Simulation summary

| compound | symmetry | case | functional | remark | result |
|---|---|---|---|---|---|
| monoclinic Lu2O3 | - | P(O) defect (site 2 of 5), 1-in-18 replacement | HSE | - | cell length a 14.50 angstrom; lattice constant b 3.409 angstrom; unit-cell edge length c 8.489 angstrom; atomic volume change ΔΩ/Ω_0 5.243 % |
| Zr2N2Te | P6_3/mmc, no. 194 | - | PET-OMAD-S (machine-learned potential) | without LO-TO splitting | highest optical phonon frequency at Γ 569 cm^-1 |
| Al2B5N7 | C2, no. 5 | - | PET-OMat-S (machine-learned potential) | - | formation energy from the elements -1.07 eV/atom |
| La4Pd3PtSi4 | C2 | - | GGA-PBEsol | - | formation energy from the elements -1.00 eV/atom |